Computed values

rhombohedral ZrSiC2 (R3m), +3.6% biaxial strain parallel to (0001) by DFT (PBEsol) → volume 13.8 Å³ per atom
orthorhombic ZrF4 (Ccce), at a pressure of 6 GPa by r2SCAN+D3(BJ) (remark: doubtful) → hole mass (harmonic mean over directions) 2.802 m_e
Sn2ZrNbO6 (R3m) by DFT (PBEsol) (remark: without LO-TO splitting) → highest zone-center phonon 729 cm⁻¹
tetragonal Cu2AlInTe4 (I-4) by PET-OMat-S (machine-learned potential) → elastic constant C44 27.16 GPa, Poisson's ratio (Hill average) 0.308, longitudinal speed of sound in a polycrystal 3.641 km/s, transverse speed of sound in a polycrystal 1.917 km/s, elastic Debye temperature 206.4 K
tetragonal LiAlTe2 (I-42d) by DFT (PBE) → calculated smallest direct gap 2.457 eV
rhombohedral ordered In0.8Ga0.2Sb (R3m), -0.5% uniaxial strain parallel to [11-20] by DFT (PBE) (remark: doubtful: the k-mesh, or the interpolation on it, may be too coarse) → density of states within about 0.2 eV of the Fermi level 0.030 states/eV per atom
monoclinic In2B3N3Sb2 (Cm), at a pressure of 5 GPa by PET-OMAD-S (machine-learned potential) → volume 14.0 Å³ per atom
cubic Ce3Tl (Pm-3m), (001) plane strained biaxially by +3%, remaining dimensions unchanged by DFT (PBEsol) → mean distance to the nearest neighbour 3.381 Å, shortest distance from Tl to its first shell of neighbours 3.381 Å, longest distance from Tl to its first shell of neighbours 3.430 Å
tetragonal Te2MoO9 (P4/mmm) by DFT (PBEsol) → volume 13.7 Å³ per atom
trigonal ordered GaSe0.625S0.375 (P3m1), -1% biaxial strain parallel to (0001) by r2SCAN+D3(BJ) → lattice constant a 3.652 Å, lattice constant c 31.96 Å, density 4.717 g/cm³, mean distance to the nearest neighbour 2.397 Å, shortest distance from Se to its first shell of neighbours 2.426 Å, longest distance from Se to its first shell of neighbours 2.427 Å
orthorhombic Fe4CoPdNi2 (Amm2) by PET-OMat-S (machine-learned potential) → shear modulus (Hill average) 52.32 GPa, Young's modulus (Hill average) 140.7 GPa
AlB2-type CaGa2 by DFT (PBE) → volume 23.1 Å³ per atom